| Crystal | Space group | Case | Functional | Remark | Result |
|---|---|---|---|---|---|
| ordered Sn0.2Ge0.1Si0.7 | R3m | -1.5% biaxial strain in the (0001) plane | PBEsol | - | mean atomic volume 22.4 Å^3/atom |
| Ni5AgSn2 | Amm2 | - | PET-OMat-S (machine-learned potential) | without LO-TO splitting | highest-frequency Γ mode without LO–TO splitting 242 cm-1 |